Computed values

When a random solid solution of CdxGe1−xSe (x = 0.932) in P63mc, No. 186 is calculated with r2SCAN+rVV10, the enthalpy of mixing is 15.0 meV/atom, the regular-solution coefficient of the mixing energy is 0.472 eV per shared site, the theoretical density is 5.50 g/cm3 and the relative excess volume V^E/V_Vegard is 0.2 %.

We ran r2SCAN meta-GGA on a random solid solution of NbxMn1−xB2 (x = 0.75) in P6/mmm, No. 191 and found that its enthalpy of mixing is 5.4 meV/atom, its regular-solution coefficient of the mixing energy is 0.087 eV per shared site, its theoretical density is 6.40 g/cm3 and its relative excess volume V^E/V_Vegard is 2.2 %.

When a random solid solution of WxSn1−xS2 (x = 0.641) in R3m, No. 160 is calculated with r2SCAN+rVV10 (remark: The semilocal gap was 0.05 eV narrower at other k-points than at the end members' valleys, so the gap is too wide by about that), the enthalpy of mixing is 172.8 meV/atom, the regular-solution coefficient of the mixing energy is 2.253 eV per shared site, the theoretical density is 6.19 g/cm3 and the relative excess volume V^E/V_Vegard is 2.1 %.

When a random alloy of Ba0.9Sr0.1MoO4 in I41/a is calculated with r2SCAN meta-GGA, the enthalpy of mixing is 2.2 meV/atom, the regular-solution coefficient of the mixing energy is 0.144 eV per shared site, the theoretical density is 4.89 g/cm3 and the relative excess volume V^E/V_Vegard is 0.0 %.

When a random solid solution of SnxSi1−xO2 (x = 0.929) in P42/mnm, No. 136 is calculated with r2SCAN meta-GGA, the enthalpy of mixing is 29.8 meV/atom, the regular-solution coefficient of the mixing energy is 1.348 eV per shared site, the theoretical density is 6.79 g/cm3 and the relative excess volume V^E/V_Vegard is 0.1 %.

We ran r2SCAN+rVV10 on a random solid solution of Y4.5Zr1.5FeSb2 in P-62m, No. 189 and found that its enthalpy of mixing is 38.4 meV/atom, its regular-solution coefficient of the mixing energy is 0.308 eV per shared site, its net spin magnetic moment per atom is 0.00 μB/atom, its theoretical density is 6.03 g/cm3 and its relative excess volume V^E/V_Vegard is -0.1 %.

We ran r2SCAN meta-GGA on a random solid solution of SrAgRhGe2 in I4/mmm, No. 139 and found that its enthalpy of mixing is 74.1 meV/atom, its regular-solution coefficient of the mixing energy is 0.741 eV per shared site, its theoretical density is 7.28 g/cm3 and its relative excess volume V^E/V_Vegard is -0.2 %.

When a random solid solution of HfSSe in P-3m1, No. 164 is calculated with r2SCAN+rVV10, the enthalpy of mixing is 2.9 meV/atom, the regular-solution coefficient of the mixing energy is 0.018 eV per shared site, the theoretical density is 6.70 g/cm3 and the relative excess volume V^E/V_Vegard is 0.6 %.

We ran r2SCAN meta-GGA on a random solid solution of YxIn1−xTaO4 (x = 0.35) in P2/c, No. 13 and found that its enthalpy of mixing is 12.9 meV/atom, its regular-solution coefficient of the mixing energy is 0.340 eV per shared site, its theoretical density is 7.87 g/cm3 and its relative excess volume V^E/V_Vegard is 1.3 %.

When a random solid solution of W(S1−xOx)2 (x = 0.2565) in R3m, No. 160 is calculated with r2SCAN+rVV10, the enthalpy of mixing is 47.0 meV/atom, the regular-solution coefficient of the mixing energy is 0.370 eV per shared site, the theoretical density is 7.75 g/cm3 and the relative excess volume V^E/V_Vegard is 5.9 %.

We ran r2SCAN+rVV10 on a random alloy of MoSe0.233Te1.767 in P63/mmc and found that its enthalpy of mixing is 6.4 meV/atom, its regular-solution coefficient of the mixing energy is 0.093 eV per shared site, its theoretical density is 7.47 g/cm3 and its relative excess volume V^E/V_Vegard is 0.5 %.

When a random solid solution of Ti2In0.25Ga0.75N in P63/mmc, No. 194 is calculated with r2SCAN meta-GGA, the enthalpy of mixing is 8.1 meV/atom, the regular-solution coefficient of the mixing energy is 0.172 eV per shared site, the theoretical density is 5.98 g/cm3 and the relative excess volume V^E/V_Vegard is 0.0 %.

When a random alloy of CdSiAs0.75P1.25 in I-42d is calculated with r2SCAN meta-GGA, the enthalpy of mixing is 5.1 meV/atom, the regular-solution coefficient of the mixing energy is 0.044 eV per shared site, the theoretical density is 4.40 g/cm3 and the relative excess volume V^E/V_Vegard is -0.1 %.

We ran r2SCAN meta-GGA on a random alloy of Co2Fe0.5Ta0.5Ga in Fm-3m and found that its enthalpy of mixing is 26.0 meV/atom, its regular-solution coefficient of the mixing energy is 0.415 eV per shared site, its net spin magnetic moment per atom is 0.88 μB/atom, its theoretical density is 10.4 g/cm3 and its relative excess volume V^E/V_Vegard is 0.6 %.

We ran r2SCAN meta-GGA on a random alloy of Ti0.5Zn0.5NiSb in F-43m and found that its enthalpy of mixing is -60.8 meV/atom, its regular-solution coefficient of the mixing energy is -0.730 eV per shared site, its net spin magnetic moment per atom is 0.00 μB/atom, its theoretical density is 7.65 g/cm3 and its relative excess volume V^E/V_Vegard is 0.2 %.

We ran r2SCAN meta-GGA on a random solid solution of TixZr1−xC (x = 0.5) in Fm-3m, No. 225 and found that its enthalpy of mixing is 77.7 meV/atom, its regular-solution coefficient of the mixing energy is 0.622 eV per shared site, its theoretical density is 5.81 g/cm3 and its relative excess volume V^E/V_Vegard is 1.1 %.

When a random solid solution of RuAl1−xHfx (x = 0.267) in Pm-3m, No. 221 is calculated with r2SCAN meta-GGA, the enthalpy of mixing is -3.0 meV/atom, the regular-solution coefficient of the mixing energy is -0.030 eV per shared site, the theoretical density is 9.80 g/cm3 and the relative excess volume V^E/V_Vegard is 0.7 %.

When a random alloy of Zr0.75Nb2.25Zn3N in Fd-3m is calculated with r2SCAN meta-GGA, the enthalpy of mixing is 2.0 meV/atom, the regular-solution coefficient of the mixing energy is 0.025 eV per shared site, the theoretical density is 7.99 g/cm3 and the relative excess volume V^E/V_Vegard is 0.4 %.

We ran r2SCAN meta-GGA on a random alloy of Mn0.5Zr0.5Pt3 in Pm-3m and found that its enthalpy of mixing is -11.9 meV/atom, its regular-solution coefficient of the mixing energy is -0.190 eV per shared site, its net spin magnetic moment per atom is 0.61 μB/atom, its theoretical density is 17.46 g/cm3 and its relative excess volume V^E/V_Vegard is 0.4 %.

When a random solid solution of HfxZr1−xSe2 (x = 0.111) in P-3m1, No. 164 is calculated with r2SCAN+rVV10, the enthalpy of mixing is 0.2 meV/atom, the regular-solution coefficient of the mixing energy is 0.005 eV per shared site, the theoretical density is 5.60 g/cm3 and the relative excess volume V^E/V_Vegard is 0.0 %.

When a random solid solution of PtxPd1−xTe2 (x = 0.5) in P-3m1, No. 164 is calculated with r2SCAN+rVV10, the enthalpy of mixing is 1.6 meV/atom, the regular-solution coefficient of the mixing energy is 0.020 eV per shared site, the theoretical density is 9.07 g/cm3 and the relative excess volume V^E/V_Vegard is 0.2 %.

When a random solid solution of BiSbMgO6 in P42/mnm, No. 136 is calculated with r2SCAN meta-GGA, the enthalpy of mixing is 6.5 meV/atom, the regular-solution coefficient of the mixing energy is 0.116 eV per shared site, the theoretical density is 6.96 g/cm3 and the relative excess volume V^E/V_Vegard is 0.0 %.

When a random solid solution of PbxSr1−xTe (x = 0.257) in Fm-3m, No. 225 is calculated with r2SCAN+rVV10, the enthalpy of mixing is 11.6 meV/atom, the regular-solution coefficient of the mixing energy is 0.121 eV per shared site, the theoretical density is 5.61 g/cm3 and the relative excess volume V^E/V_Vegard is 0.4 %.

We ran r2SCAN meta-GGA on a random solid solution of GdxSc1−xAlO3 (x = 0.25) in Pnma, No. 62 and found that its enthalpy of mixing is 24.5 meV/atom, its regular-solution coefficient of the mixing energy is 0.653 eV per shared site, its net spin magnetic moment per atom is 0.00 μB/atom, its theoretical density is 5.12 g/cm3 and its relative excess volume V^E/V_Vegard is 0.6 %.